Calculated properties

Ge4P3 (space group R-3m) by r²SCAN+rVV10 -> unscreened plasma energy of free electrons 5.52 eV, least unscreened plasma energy over polarisations 3.98 eV, lowest plasmon 18.47 eV, plasmonic quality −ε1/ε2 at 633 nm 0.26, sunlight absorbed by an opaque piece 29 %, daylight through a 10 nm film 6 %